Simulation summary

According to DFT (LDA), RbN2 (I4/mmm) (+1.5% biaxial strain in the (100) plane) has a lowest ω_opt(Γ) (< 0 if imaginary) of 193.5 cm^-1. At the DFT-PBEsol level, Ga₂AlAs₂Sb (P3m1) (+1.5% uniaxial strain along [11-20], other dimensions held) shows a lowest ω_opt(Γ) (< 0 if imaginary) of 46.03 cm^-1. According to PET-OMat-S (machine-learned potential), α-cobalt metal (+1.6% biaxial strain in the (0001) plane, other dimensions held) has a lowest ω_opt(Γ) (< 0 if imaginary) of 147.0 cm^-1. At the MACE-MPA-0 (machine-learned potential) level, NiCo₂Si₂ (P3m1) shows a lowest ω_opt(Γ) (< 0 if imaginary) of 147.3 cm^-1. At the DFT-r2SCAN level, ordered Ta₀.₅Nb₀.₅ (Cmmm) shows a lowest ω_opt(Γ) (< 0 if imaginary) of 115.1 cm^-1. At the PET-OMAD-S (machine-learned potential) level, ordered Cs₀.₅Li₁.₅S (P3̄m1) shows a lowest ω_opt(Γ) (< 0 if imaginary) of -63.80 cm^-1. According to Stillinger-Weber (force field), ordered HgS₀.₅Te₀.₅ (P3m1) (+1% uniaxial strain along [0001]) has a lowest ω_opt(Γ) (< 0 if imaginary) of 45.13 cm^-1. At the DFT-PBE level, NbMo (Cmmm) (at 4 GPa) shows a lowest ω_opt(Γ) (< 0 if imaginary) of 193.5 cm^-1. According to DFT-PBEsol, Al₃PAs₂ (Imm2) (-2% uniaxial strain along [010]) has a lowest ω_opt(Γ) (< 0 if imaginary) of 90.23 cm^-1, an average ε_∞ of 9.078 and a directionally averaged long-wavelength refractive index of 3.013. According to PET-OMat-S (machine-learned potential), Cr₃GaN (Pm3̄m) (on the lattice of Co3GaN) has a lowest ω_opt(Γ) (< 0 if imaginary) of 126.2 cm^-1. At the PET-OMat-S (machine-learned potential) level, TiBiSc2O6 (R3) shows a lowest ω_opt(Γ) (< 0 if imaginary) of 80.90 cm^-1. At the PBE+D3(BJ) level, MoSeTe (R3m) (-2.4% biaxial strain in the (0001) plane) shows a lowest ω_opt(Γ) (< 0 if imaginary) of 139.0 cm^-1. At the DFT (LDA) level, Sn₂Zn₂Se₃Te (P4/mmm) shows a lowest ω_opt(Γ) (< 0 if imaginary) of -73.91 cm^-1. At the DFT-PBE level, β-quartz GeO2 (P6222) shows a lowest ω_opt(Γ) (< 0 if imaginary) of -115.0 cm^-1. At the non-SCC DFTB (tight binding) level, SiO2 (Fd-3m) (+1% biaxial strain in the (111) plane) shows a lowest ω_opt(Γ) (< 0 if imaginary) of -83.44 cm^-1. At the PET-MAD-S 1.6 (machine-learned potential) level, Ga2SbF (R-3m) shows a lowest ω_opt(Γ) (< 0 if imaginary) of -147.5 cm^-1. According to PET-OMat-S (machine-learned potential), Co₂PtNiAs₂ (P6̄2m) has a lowest ω_opt(Γ) (< 0 if imaginary) of -54.35 cm^-1. At the AM05 level, an ultrathin sheet of MgBr₂ (magnesium dibromide) shows a lowest ω_opt(Γ) (< 0 if imaginary) of 91.02 cm^-1. According to EAM (force field), Fe₄Co₃Pt (P4/mmm) has a lowest ω_opt(Γ) (< 0 if imaginary) of 82.36 cm^-1. At the EAM (force field) level, CuCoNi₂ (R3̄m) shows a lowest ω_opt(Γ) (< 0 if imaginary) of 94.11 cm^-1. At the DFT (LDA) level, orthorhombic tin(II) selenide (Pnma) shows a lowest ω_opt(Γ) (< 0 if imaginary) of 30.24 cm^-1. According to DFT-r2SCAN, NiIn₂ (Fm3̄m) has a lowest ω_opt(Γ) (< 0 if imaginary) of 139.2 cm^-1. According to DFT-PBEsol, MgSiN₂ (magnesium silicon nitride) (P3m1) (at 12 GPa) has a lowest ω_opt(Γ) (< 0 if imaginary) of 191.4 cm^-1 and an average ε_∞ of 4.623. At the PET-MAD-S 1.6 (machine-learned potential) level, GaAl₂P₃ (P3m1) shows a lowest ω_opt(Γ) (< 0 if imaginary) of 84.44 cm^-1. At the DFT-PBE level, Sc2PtGa (Fm-3m) shows a lowest ω_opt(Γ) (< 0 if imaginary) of 41.62 cm^-1. At the PET-OMAD-S+D3(BJ) (machine-learned potential) level, MoCrO₆ (Pm) shows a lowest ω_opt(Γ) (< 0 if imaginary) of 61.36 cm^-1. According to DFT-PBE, ordered HgS₀.₅Se₀.₅ (P4̄m2) has a lowest ω_opt(Γ) (< 0 if imaginary) of 17.43 cm^-1. According to PET-OMat-S (machine-learned potential), Cu₃PS₂Se₂ (C2) (+2.25% shear strain between [100] and [010]) has a lowest ω_opt(Γ) (< 0 if imaginary) of 62.36 cm^-1. According to PET-OMat-S (machine-learned potential), Cu2Al3 (P-3m1) (+0.8% biaxial strain in the (0001) plane) has a lowest ω_opt(Γ) (< 0 if imaginary) of 110.8 cm^-1. According to DFT-PBE, cubic CsPbF3 (Pm-3m) (+1.5% biaxial strain in the (001) plane) (remark: doubtful) has a lowest ω_opt(Γ) (< 0 if imaginary) of -31.40 cm^-1. According to MACE-MPA-0 (machine-learned potential), Mn₃TeO₆ (trimanganese tellurate) (R3) has a lowest ω_opt(Γ) (< 0 if imaginary) of 123.0 cm^-1. At the PET-OMat-S (machine-learned potential) level, RbLi₂CaSe₄ (I4mm) shows a lowest ω_opt(Γ) (< 0 if imaginary) of 43.94 cm^-1.